Computed values

According to DFT (r2SCAN), Ca3NiMnO6 in R-3c (remark: not the ground state) has a D_calc of 4.337 g/cm³, a mean distance to the closest neighbouring atom of 2.045 Å, a lattice parameter along the a axis of 9.125 Å, a lattice constant c of 10.51 Å and a mean separation ⟨d⟩ between nickel and its 6 closest neighbors of 2.126 Å. When Ca3NiMnO6 (R-3c) is measured, a = 9.096, c = 10.567 Å (K4CdCl6 type). According to HSEsol, W2TiVO8 in #25 has a largest local spin magnetic moment μ_spin of 1.992 μ_B. At the r2SCAN+rVV10 level, ZrNiCuSi2 in #119 shows a DOS near EF (about ±0.4 eV) of 0.284 states/eV per atom. According to DFT (r2SCAN), a thin (001)-oriented layer of Ba2CoN2 (approximately 13 Å thick, indexed in the unit cell of the ordered structure) has a DOS near EF (about ±0.2 eV) of 0.239 states/eV per atom, an electron spin polarization in an energy window around EF of 56.38 % and a largest local spin magnetic moment μ_spin of 2.207 μ_B. At the SevenNet-l3i5 (machine-learned potential) level, BeAg2SiTe2Se2 in #5 shows a shear modulus (VRH average) of 14.74 GPa, a Young's modulus (Voigt–Reuss–Hill average) of 39.72 GPa, a highest Gamma-point phonon wavenumber of the calculated cell of 471.7 cm-1, a ΔH_mix relative to BeAg2SiTe4 (I-4) and BeAg2SiSe4 (I-4) of 11.3 meV per atom, a polycrystalline Poisson's ratio ν (Hill average) of 0.347 and a speed of sound (longitudinal, polycrystalline) of 3.444 km/s. At the hybrid DFT (HSE06) level, a Pb dopant on an In site (PbIn) (site 3 of 5) in Sr3ScIn12 in #123 (substituted fraction x = 1/24) (remark: doubtful: it includes the strain energy of another functional's geometry) shows a ΔE_sub of -0.08 eV. At the hybrid DFT (HSE06) level, VCr5Pd2 in #115 shows a V/N of 12.5 Å3/atom. At the hybrid DFT (HSE06) level, a neutral As vacancy in La8PtAs3Te4 in R-3m (32-atom cell, from the pure elements) (remark: doubtful: it includes the strain energy of another functional's geometry) shows an E_form of 4.22 eV. At the PBEsol+DMFT level, a Co dopant on a Zn site (CoZn) in chalcopyrite zinc tin phosphide in #122 (Co doping level: 12.5%) shows a highest long-lived on-site d-electron moment in the paramagnetic (PM) phase of 2.585 μ_B and a largest equal-time local magnetic moment of any d shell of 2.698 μ_B. At the DFT (r2SCAN) level, a neutral Cu-on-Ru antisite (CuRu) in RuCu3Zn4 in #123 (32 atoms/cell) shows a DOS near EF (about ±0.4 eV) of 0.345 states/eV per atom. According to DFT (r2SCAN), a neutral O interstitial in Ti2WCu in P4/mmm (32-atom cell, from the pure elements) has an E_form of -3.88 eV. At the DFT (r2SCAN) level, Mg6SiGe3 in Amm2 shows a DOS near EF (about ±0.4 eV) of 0.268 states/eV per atom and a ΔH_mix relative to Mg3Si2 (P4/mbm) and Mg3Ge2 (P4/mbm) of 1.633 meV per atom. According to DFT (r2SCAN), a neutral missing F atom (VF) in CaYSe2F in #129 (30 atoms/cell) has an avg. 1NN radial relaxation around the defect (+ outward, − inward) of 0.255 Å and a greatest distance moved by any host atom of 0.259 Å. At the DFT (r2SCAN) level, HfZr5Al2N2 in #38 shows a mean separation ⟨d⟩ between zirconium and its 2 closest neighbors of 2.274 Å. According to DFT-PBEsol, the (0001) surface of Au3In3Sn in R-3 (11.3 Å film) has a DOS near EF (about ±0.2 eV) of 0.501 states/eV per atom. According to HSE12, the (100) surface of SrRhCoAs2 in I-4m2 (3.9 Å film) has a calculated Eg of 0.00 eV. At the HISS level, Rb2Zn2OS2 in #12 shows a calculated largest eigenvalue gap in the neighborhood of the Fermi level of 4.149 eV and a calculated occupied-unoccupied gap of 4.149 eV. According to DFT-PBEsol, a vanadium dopant on a Cr site in WMo2Cr in #123 (substituted fraction x = 1/8) has a DOS near EF (about ±0.4 eV) of 0.692 states/eV per atom. According to DFT (LDA), Cr3N2(0001) in #167 (7.1 Å thin film) (remark: doubtful: it includes the strain energy of another functional's geometry) has a γ_surf of 2.63 J/m^2. At the r2SCAN+rVV10 level, a freestanding sheet of SnGeS2Se2 in #11 (thickness of 3 layers) (remark: doubtful) shows a conduction-band effective mass of 0.31 m_e. According to DFT (r2SCAN), the (110) surface of Sr2OTe in Cmcm (12.2 Å film) has a γ_surf of 0.69 J/m^2. According to DFT-PBEsol, a neutral La vacancy (next to 4 Cl and 2 In) in La4InCl5 in C2/m (30-atom cell) has a DOS near EF (about ±0.4 eV) of 0.524 states/eV per atom. At the hybrid DFT (HSE06) level, MnRhNiGa(110) in #216 (6.2 Å thin film) shows a DOS near EF (about ±0.2 eV) of 0.306 states/eV per atom, an electron spin polarization in an energy window around EF of 18.97 % and a largest local spin magnetic moment μ_spin of 4.386 μ_B. According to DFT (r2SCAN), Sn5BiSe6(010) in #12 (18.6 Å thin film) has a mean distance to the closest neighbouring atom of 2.859 Å, a vertical distance between the film's topmost and bottommost nuclei of 17.00 Å and a shortest nearest-neighbor distance of 2.805 Å. According to DFT-PBEsol, YSc5InN7 in #8 has a calculated largest eigenvalue gap in the neighborhood of the Fermi level of 0.539 eV and a calculated occupied-unoccupied gap of 0.539 eV. According to PET-OMat-S (machine-learned potential), CsAgRuBr3Cl3 in #1 has a V/N of 36.3 Å3/atom. According to SG4, SrRhBi(100) in #11 (10.9 Å thin film) (remark: doubtful: it includes the strain energy of another functional's geometry) has a γ_surf of 0.50 J/m^2. According to DFT (r2SCAN), Sc2TiZn6(10-10) in #191 (6.4 Å thin film) has a calculated Eg of 0.00 eV. At the DFT (r2SCAN) level, a neutral N-on-C antisite in Ti4CrCN4 in R-3m (40-atom cell) shows an avg. 1NN radial relaxation around the defect (+ outward, − inward) of 0.009 Å and a greatest distance moved by any host atom of 0.023 Å. At the DFT (r2SCAN) level, a La dopant on a Sr site (LaSr) (12-fold site) in Sr3Pt4Ge2 in #12 (substituted fraction x = 1/9) shows a ΔE_sub of -0.73 eV. According to WC, Zn3Al5 in #166 has a V/N of 15.6 Å3/atom. At the MACE-MPA-0 (machine-learned potential) level, a neutral Ga-on-Sb antisite (GaSb) (next to 6 Ga) in In2Ga2PSb3 in #166 (32-atom cell, chemical potentials of the pure elements) shows an E_form of 0.05 eV.